Si2Cl6 on an amorphous HfO2 film surface with [OH] = 6.7 nm⁻² (coverage 0.84 per nm², intact) was studied in HSE06-D3//r2SCAN+rVV10 (remark: not checked against measurements; one small patch, and a learned potential made the glass; at best metastable, as a reacted form is lower in r2SCAN+rVV10), where its E_ad (negative values indicate attraction to the surface) equals -1.98 eV.